DFT (r2SCAN) predicts that Pt at the Li position (Pt_Li) in FeLa₂LiO₆ (R3̄, No. 148) (1 in 4) (remark: not the ground state; doubtful) has a substitutional energy of 2.77 eV.

hybrid DFT (HSE06) gives CsLi2Sb (Pmmn) a calculated width of the largest electronic gap close to EF of 1.402 eV and a calculated E_gap (HOMO-LUMO) of 1.402 eV.